DFT results

r²SCAN+rVV10 gives Ag₈FeSb₇S₈ (space group #8) (remark: the magnetic order is undecided) a max. atomic moment of 2.84 μ_B, a volume magnetization μ0M of 0.06 T and a ferromagnetic stabilization energy relative to the lowest competing magnetic order of -1 meV per magnetic atom.
r²SCAN gives Ca₂BiMnO₆ (space group #36) a K0 of 72 GPa.